Calculated properties

crystal  space group  method  calculated largest eigenvalue gap in the neighborhood of the Fermi level [eV]  calculated HOMO-LUMO gap [eV]
Tl$_2$CuAsO$_4$  P2$_1$, #4  DD-RSH-CAM  3.728  3.728